First-principles data

When the (010) surface of Li$_{4}$Ca$_{3}$Si$_{2}$N$_{6}$ in C2/m, monoclinic is calculated with r²SCAN, the surface energy per unit area is 1.13 J m⁻².

We ran r²SCAN on the (105) surface of Co$_{4}$Pd$_{3}$ in I4/mmm, tetragonal and found that its surface energy per unit area is 1.87 J m⁻².

We ran r2SCAN+rVV10 on the (01$\bar{1}$8) surface of ZnAlSbTe in R3m, rhombohedral and found that its surface energy per unit area is 0.61 J m⁻².

When the (0001) surface of CaBe$_{2}$As$_{2}$ in P$\bar{3}$m1, trigonal is calculated with r²SCAN, the surface energy per unit area is 0.56 J m⁻².

We ran r2SCAN+rVV10 on the (100) surface of HgSO$_{4}$·H$_{2}$O in Pna2$_{1}$, orthorhombic and found that its surface energy per unit area is 0.48 J m⁻².

When the (01$\bar{1}$2) surface of 3R-silver aluminate is calculated with r²SCAN, the surface energy per unit area is 0.99 J m⁻².

When the (0001) surface of SrMg2N2 in P-3m1 is calculated with r²SCAN, the surface energy per unit area is 1.06 J m⁻².

We ran r²SCAN on the (103) surface of Cr$_{2}$Ga in I4/mmm, tetragonal and found that its surface energy per unit area is 1.82 J m⁻².

We ran r2SCAN+rVV10 on the (101) surface of Zn3SeS2 in Cc and found that its surface energy per unit area is 0.64 J m⁻².

When the (110) surface of Y$_{4}$AuAl$_{12}$ in Im$\bar{3}$m, cubic is calculated with r²SCAN, the surface energy per unit area is 1.29 J m⁻².

We ran r²SCAN on the (110) surface of Heusler Cu$_{2}$MnSn and found that its surface energy per unit area is 0.96 J m⁻².

When the (001) surface of YMnB in P4/nmm, tetragonal is calculated with r²SCAN, the surface energy per unit area is 0.86 J m⁻².